Task: estimate the mBEEF result for the (0001) surface of Nb3N2 (space group R-3c) (10.3 Å film).
Answer: density of states within about 0.2 eV of the Fermi energy 0.616 states/eV per atom